Within r²SCAN, HfNi4Al8 [#139] is found to have a ⟨V_Bader⟩(Hf) of 15.5 Å^3, a ⟨V_Bader⟩(Ni) of 20.8 Å^3 and a ⟨V_Bader⟩(Al) of 9.8 Å^3.

Co2IrPt3 [#65] was studied in r²SCAN, where its ⟨V_Bader⟩(Co) equals 10.0 Å^3, its ⟨V_Bader⟩(Ir) equals 15.1 Å^3 and its ⟨V_Bader⟩(Pt) equals 16.1 Å^3.

Cu6Zn2Ga [#12] was studied in r²SCAN, where its ⟨V_Bader⟩(Cu) equals 12.1 Å^3, its ⟨V_Bader⟩(Zn) equals 11.9 Å^3 and its ⟨V_Bader⟩(Ga) equals 13.5 Å^3.

Within r²SCAN, Ag3InF8 [P1] is found to have a ⟨V_Bader⟩(Ag) of 18.0 Å^3, a ⟨V_Bader⟩(In) of 11.5 Å^3 and a ⟨V_Bader⟩(F) of 15.6 Å^3.